Calculations on SbOBr (P4/nmm) with SevenNet-0+D3(BJ) (machine-learned potential) yield a volume per atom of 19.9 Å3/atom.